Computed values

At the r²SCAN+rVV10 level, ZrSc2C2Cl2 in R-3m shows a magnetic moment per atom of 0.00 μ_B/atom.